| Compound | Symmetry | Case | Method | Remark | Result |
|---|---|---|---|---|---|
| HfO2 | Pca21 | N on O's site next to N on O's site, charge +3, spin 1/2, on the O site with 3 Hf at a mean 2.10 Å and the O site with 4 Hf at a mean 2.18 Å, about C1 symmetry, nucleus: O with 4 Hf at 2.14 to 2.28 Å, 4.39 Å from the atom with the most spin | r²SCAN on HSE06 geometries | the electron may be partly the host's own; in a test radical the isotropic part was over 25% off the all-electron value | isotropic ¹⁷O hyperfine coupling a -3.45 MHz; axial ¹⁷O hyperfine coupling b (A∥ = a + 2b) -1.46 MHz |
| α-quartz SiO2 | - | (Hf_Si + Li_i) complex, charge 0, spin 1/2, about C2 symmetry, nucleus: O with 2 Si at 1.60 to 1.62 Å, 4.03 Å from the atom with the most spin, mean of 2 alike | PBEsol on HSE06 geometries | this charge is never the stable one | isotropic ¹⁷O hyperfine coupling a -8.14 MHz; axial ¹⁷O hyperfine coupling b (A∥ = a + 2b) -0.25 MHz; quadrupole coupling eQVzz/h of ¹⁷O -4.85 MHz; net spin on the atom (in its Voronoi cell) 0.008 electrons |
| HfSiO4 | I41/amd | La on Hf's site next to interstitial H, charge +1, spin 1/2, about C1 symmetry, nucleus: O with 1 Si at 1.60 Å, 1 Hf at 2.12 Å and 1 La at 2.40 Å, 2.41 Å from the atom with the most spin | r²SCAN on HSE06 geometries | the defect's images may have set the spin's place; in a test radical the isotropic part was over 25% off the all-electron value | isotropic ¹⁷O hyperfine coupling a -10.3 MHz; axial ¹⁷O hyperfine coupling b (A∥ = a + 2b) -17.2 MHz |
| monoclinic ZrO2 | P2_1/c, No. 14 | (C_O + Si_Zr) complex, charge +1, spin 1/2, on the O site with 4 Zr at a mean 2.21 Å, about C1 symmetry, nucleus: O with 3 Zr at 2.06 to 2.18 Å, 2.86 Å from the atom with the most spin | PBEsol on HSE06 geometries | this charge is never the stable one | isotropic ¹⁷O hyperfine coupling a -6.02 MHz; axial ¹⁷O hyperfine coupling b (A∥ = a + 2b) -1.55 MHz; quadrupole coupling eQVzz/h of ¹⁷O 0.86 MHz; net spin on the atom (in its Voronoi cell) 0.012 electrons |
| rutile GeO2 | - | point defect Mn_Ge, charge 0, spin 3/2, about D2h symmetry, nucleus: O with 3 Ge at 1.87 to 1.91 Å, 3.45 Å from the atom with the most spin, mean of 4 alike | DD-PBE0 on HSE06 geometries | - | isotropic ¹⁷O hyperfine coupling a -1.33 MHz; axial ¹⁷O hyperfine coupling b (A∥ = a + 2b) -0.34 MHz; quadrupole coupling eQVzz/h of ¹⁷O 7.99 MHz; net spin on the atom (in its Voronoi cell) 0.004 electrons |
| cubic Y2O3 | - | (Ge_Y + N_O) complex, charge +3, spin 1/2, on the Y site with 6 O at a mean 2.28 Å, about C1 symmetry, nucleus: O with 1 N at 1.35 Å and 3 Y at 2.42 to 2.69 Å, 1.35 Å from the atom with the most spin | PBEsol on HSE06 geometries | - | isotropic ¹⁷O hyperfine coupling a -9.98 MHz; axial ¹⁷O hyperfine coupling b (A∥ = a + 2b) -42.0 MHz; quadrupole coupling eQVzz/h of ¹⁷O -10.9 MHz; net spin on the atom (in its Voronoi cell) 0.248 electrons |
| theta-Al2O3 | C2/m | Si on Al's site next to a vacancy of O, charge 0, spin 1/2, on the Al site with 4 O at a mean 1.77 Å and the O site with 3 Al at a mean 1.79 Å, about C1 symmetry, nucleus: O with 3 Al at 1.75 to 1.88 Å, 1.87 Å from the atom with the most spin | hybrid DFT (HSE06) | - | isotropic ¹⁷O hyperfine coupling a -45.8 MHz; axial ¹⁷O hyperfine coupling b (A∥ = a + 2b) -6.80 MHz; quadrupole coupling eQVzz/h of ¹⁷O 2.71 MHz; field-gradient asymmetry η 0.30; net spin on the atom (in its Voronoi cell) 0.054 electrons; net s spin on the atom (in its PAW sphere) 0.005 electrons |
| bixbyite In2O3 | Ia-3 | Zn on In's site next to Zr on In's site, charge +1, spin 1/2, on the In site with 6 O at a mean 2.19 Å and the In site with 6 O at a mean 2.19 Å, about C1 symmetry, nucleus: O with 1 Zn at 2.05 Å and 3 In at 2.19 to 2.24 Å, 2.86 Å from the atom with the most spin | PBEsol on HSE06 geometries | - | isotropic ¹⁷O hyperfine coupling a -2.86 MHz; axial ¹⁷O hyperfine coupling b (A∥ = a + 2b) -11.1 MHz; quadrupole coupling eQVzz/h of ¹⁷O -1.82 MHz; net spin on the atom (in its Voronoi cell) 0.069 electrons |